crystal & symmetry & system & functional & theoretical electronic band gap [eV] & measured \\
\hline
TiSiC2 & P63mc & - & SCAN & 1.42 & - \\
Fe6Co5Ni & Pmmm & +1.6% uniaxial strain along [010] & vdW-DF-cx & 0.00 & - \\
Co2Ni2GeSi3 & Pm & -1.5% biaxial strain in the (001) plane & PW91 & 0.00 & - \\
ZrSSe & P3m1 & - & HSE06+D3(BJ) & 1.06 & ZrSSe (P-3m1): band gap = 1.46 eV (single crystal, n-type, approximate) \\
TiPt3Se4Te4 & P3m1 & - & LDA & 0.00 & - \\
PbMgSeTe & P3m1 & at 4.5 GPa & HSE06 & 1.10 & - \\
Ga2InBP4 & Pm & - & HSE06@PBE & 1.06 & - \\
tetragonal YOCl & P4/nmm & +4.5% biaxial strain in the (110) plane & PBE & 4.64 & - \\